We ran r2SCAN on the (10-2) surface of Magnéli phase V5O9 (P-1) and found that its E$_{surf}$ is 0.9 J/m².

When a PbNdO(1 0 3) slab (#129) is calculated with r2SCAN+rVV10, the E$_{surf}$ is 1.1 J/m².

When the (131) surface of V5Co (Cmmm) is calculated with r2SCAN, the E$_{surf}$ is 2.7 J/m².

We ran r2SCAN on the (100) surface of Na2AgF4 (P21/c) and found that its E$_{surf}$ is 0.4 J/m².

We ran r2SCAN on the (001) surface of CaAg2GeSe4 (P-42m) (remark: may be polar) and found that its E$_{surf}$ is 0.7 J/m².

When a Hf$_4$NiGa(1 0 0) slab (#124) is calculated with r2SCAN, the E$_{surf}$ is 2.0 J/m².

We ran r2SCAN on a NiRu$_3$Ga$_4$(0 1 0) slab (#47) (non-spin-polarized) and found that its E$_{surf}$ is 1.9 J/m².

When a Sn$_3$Se$_4$(2 0 1) slab (#65) is calculated with r2SCAN+rVV10, the E$_{surf}$ is 0.3 J/m².